Calculated properties

We ran r2SCAN+rVV10 on a hexagonal wurtzite GaN(0001) slab between the C-terminated (111) surfaces of two TaC electrodes shorted together (8 cation planes thick, rock-salt TaC strained to fit the film, single domain, at the interface that the polarization points toward) (remark: not checked against measurements; an interface reacted) and found that its 2D density of Ga(film)···C(electrode) close contacts is 11.4 per nm², its minimum Ga(film)–C(electrode) interatomic distance d_min is 2.01 angstrom and its average Ga(film)–C(electrode) bond length is 2.01 angstrom.